At the PBE0@PBE level, Zn₃Se₂Te in P3m1 shows a calculated band gap of 2.14 eV.